Computed values

Bi substituting for As in chalcopyrite ZnGeAs2 (I-42d) (1 in 16) was studied in DFT (PBEsol), where its substitution energy equals 0.96 eV.
The point defect Zn_Pt in Ti₃Rh₂Pt₂ (#12) (substitution level 1/8) was studied in BEEF-vdW, where its electronic density of states near the Fermi level (within about 0.4 eV) equals 0.903 states/eV per atom.
Ti₂MoWGe₄Si₄ (#21) was studied in r2SCAN meta-GGA, where its volume equals 14.6 Å^3/atom.
The point defect Y_Mo in molybdic anhydride-II (#11) (substitution level 1/8) was studied in DFT-LDA, where its theoretical E_LUMO − E_HOMO equals 0.222 eV.
The neutral point defect V_S (site 6 of 6) in Zn₇S₆Se (#160) (42-atom supercell, referenced to the pure elements) was studied in DFT (PBEsol), where its E_form equals 3.69 eV.
Within DFT-LDA, Ca₂PtAs₂ (#12) is found to have an electronic density of states near the Fermi level (within about 0.2 eV) of 0.320 states/eV per atom.
Within HSE06 hybrid DFT, the (001) surface of MnAu5Cu6 (Immm) (5.9 Å film) (remark: doubtful) is found to have a WF of 4.78 eV.
The neutral point defect V_Cu (site 2 of 3) in AgCu₂ (#12) (36-atom supercell, Ag-rich conditions) was studied in DFT (PBEsol) (remark: doubtful: it relaxed to a cell whose proportions differ from the given one's by over 8%), where its E_form equals 1.04 eV.
Within HSE06 hybrid DFT, the (100) surface of silver nickel oxide (#12) (slab thickness = 10.4 Å) (remark: doubtful: this k-mesh is coarse for a metal) is found to have an ionisation energy of 6.08 eV.
The (101) surface of LiYF4 (I41/a) (9.3 Å film) was studied in r2SCAN meta-GGA (remark: doubtful: the cell's symmetry or starting geometry may have kept it from a lower structure), where its theoretical band-gap energy equals 7.41 eV. In the lab, bulk LiYF4 (I41/a) shows a band gap of 10.5 eV.
Within HSE06 hybrid DFT, the (010) surface of La₅PAs₄ (#71) (slab thickness = 6.1 Å) is found to have a theoretical smallest direct gap of 0.415 eV.
HgMnF₆ (#148) was studied in DFT (PBEsol), where its max. atomic spin moment m_s equals 2.482 μB.
Within DFT-LDA, Ti₃Cu₂AgS₈ (#166) is found to have a formation energy per atom of -1.03 eV atom⁻¹.
Within HSE06 hybrid DFT, the (100) surface of MgCdS₂ (#33) (slab thickness = 3.5 Å) is found to have a theoretical smallest direct gap of 3.857 eV.
The (010) surface of MgCd₅Te₆ (#8) (slab thickness = 6.9 Å) was studied in BLYP, where its theoretical band-gap energy equals 1.78 eV.
Within r²SCAN+SOC, the neutral point defect Bᵢ in BaRuRhP₂ (#119) (supercell of 25 atoms) is found to have an electronic density of states near the Fermi level (within about 0.4 eV) of 0.301 states/eV per atom.
Within HSE06 hybrid DFT, the (110) surface of Nb₅Pd₄Au (#123) (slab thickness = 3.9 Å) is found to have a WF of 4.09 eV.
Within HSE06 hybrid DFT, a neutral Si interstitial in La2AgSi (P21/m) (32-atom cell, from the pure elements) (remark: doubtful: it includes the strain energy of another functional's geometry) is found to have an E_form of -0.21 eV.
Sr₄Cu₄Bi₃Sb (#44) was studied in DFT (PBEsol), where its polycrystalline P-wave velocity equals 3.576 km/s, its polycrystalline transverse sound velocity equals 2.114 km/s and its Debye temperature Θ_D from the average sound velocity equals 234.4 K.
The (010) surface of TlFeBr3 (Pnma) (5.7 Å film) was studied in HISS, where its ionisation energy equals 6.89 eV.
A neutral Pt vacancy in MgPtAl (Pnma) (24-atom cell) was studied in DFT (PBEsol), where its electronic density of states near the Fermi level (within about 0.4 eV) equals 0.350 states/eV per atom.
Within DFT-LDA, a neutral Ta-on-Ir antisite (next to 12 Ir) in TaIr7 (Fm-3m) (32-atom cell) is found to have an electronic density of states near the Fermi level (within about 0.4 eV) of 0.765 states/eV per atom.
Sc₄SbS₂ (#63) was studied in HSE06 hybrid DFT, where its formation energy per atom equals -1.56 eV atom⁻¹.
Within DFT (PBEsol), the (110) surface of Sc₂ZrZn (#123) (slab thickness = 9.0 Å) is found to have an electronic density of states near the Fermi level (within about 0.2 eV) of 1.021 states/eV per atom.